DFT results

Within r2SCAN+rVV10, ScZr₂Te₂ [I4mm] is found to have a magnetization M of 0.00 μB per atom.

Within r2SCAN+rVV10, CsTaI₆ [C2/c] is found to have a magnetization M of 0.00 μB per atom.

InSb₂ [P3̄m1] was studied in r2SCAN meta-GGA, where its magnetization M equals 0.00 μB per atom.

Within r2SCAN meta-GGA, LiCa₃Ni₈O₁₆ [Pm] is found to have a magnetization M of 0.25 μB per atom.

Within r2SCAN+U, AgCuO₂ [P2/m] is found to have a magnetization M of 0.00 μB per atom.

Within r2SCAN meta-GGA, AuScS₂ [R3̄m] is found to have a magnetization M of 0.00 μB per atom.

Within r2SCAN meta-GGA, ordered CsHg₀.₇₅Zn₀.₂₅In₀.₅Ga₀.₅Te₃ [C2/c] is found to have a magnetization M of 0.00 μB per atom.

Within r2SCAN meta-GGA, CsNiTe [Pnma] (remark: the magnetic order is undecided) is found to have a magnetization M of 0.00 μB per atom.